Compound; Case; Method; Remark; Bader charge of the reacting Ti atom at the transition state [e]; Bader charge of the reacting O atom at the transition state [e]
TiN(111) where the next N layer is entirely NH; reaction N-H* + Ti(OiPr)4 → N-Ti(OiPr)3* + iPrOH (first ligand exchange), 0.93 nm² cell; r2SCAN+rVV10; crowded by its periodic images; 2.26; -1.19